{"formula": "Li2GaMnSe4", "sg": "P2/m", "case": "ferromagnetic", "xc": "AM05", "remark": "doubtful: it includes the strain energy of another functional's geometry", "enthalpy of formation [eV/atom]": -0.72}